Calculated properties

DFT (r2SCAN) predicts that VWB2 (Amm2) has a density of states within about 0.2 eV of the Fermi energy of 0.422 states/eV per atom and an average band velocity magnitude at E_F of 4.875 10⁵ m/s.
PET-OMat-S (machine-learned potential) gives Li2CdSTe (P3m1, no. 156) (+3% biaxial strain parallel to (0001)) a ΔE vs. the undeformed cell of 7.928 meV per atom and an average in-plane stress (σ_xx + σ_yy)/2 (tensile > 0) of 1.786 GPa.
DFT (r2SCAN) predicts that Nb11Cr (Cmmm, no. 65) has a ρ_calc of 8.511 g/cm^3, a ⟨d_NN⟩ of 2.778 Å, an a-axis lattice constant of 4.635 Å, a b-axis lattice constant of 13.82 Å, a c of 6.540 Å and an average of the 8 shortest interatomic distances from the Cr site of 2.775 Å.
vdW-DF-cx gives ordered Hg0.5Zn0.5SnSb2 (Ama2, no. 40) (remark: doubtful: it includes the strain energy of another functional's geometry) an energy relative to the ordered I-4 structure of 21.68 meV per atom.